Computed values

crystal  symmetry  system  method  remark  result
amorphous In-Ga-Zn-O (In:Ga:Zn = 4:2:3)  -  O atom (neighbours In at 2.16 Å (which has 5 O), In at 2.17 Å (6 O), In at 2.20 Å (6 O), In at 2.26 Å (6 O)), defect-free, quenched sample 2  DFT (r2SCAN)  not checked against measurements; a learned potential made the glass  initial-state O 1s binding-energy shift (relative to its element's mean in the defect-free film) -0.44 eV
amorphous Si3N4 with 4.3 NH2 and 4.3 NH per nm²  -  reaction [C11H19O2]* + MoCl5 → Cl* + [C11H19O2]MoCl4 at a full inhibitor layer of 2,2,6,6-tetramethyl-3,5-heptanedione (enol) (bound by Hthd + NH2* → C11H19O2* + NH3; 1.7 per nm²), less one molecule per cell,, 1.16 nm² cell  rev-vdW-DF2//r²SCAN+rVV10  not checked against measurements; a higher saddle may lie on the way; from a constrained structure, not a true saddle; its edge-sharing tetrahedra may be unusually reactive; one patch of a glass that a learned potential made; the reference layer relaxed to a lower form; the slab has a lower form  transition-state energy (relative to the separated reactants) 2.43 eV
diamond cubic Si  Fd-3m  Sb on Si's site next to interstitial N, charge +1, spin 1/2, about Cs symmetry, nucleus: Si with 3 Si at 2.34 to 2.36 Å and 1 Sb at 2.66 Å, 5.89 Å from the atom with the most spin  hybrid DFT (HSE06)  sensitive to the k-mesh  net spin on the atom (in its Voronoi cell) 0.107 electrons; net s spin on the atom (in its PAW sphere) 0.009 electrons; net p spin on the atom (in its PAW sphere) 0.040 electrons
bimolecular gas-phase abstraction step SiCl3 + RuOF4 → SiCl3F + RuOF3  -  -  CCSD(T)//ωB97X-D3(BJ)  the same calculation in ωB97M-V missed its lab check on transition metals' reaction enthalpies  reaction enthalpy at 298 K -360.3 kJ/mol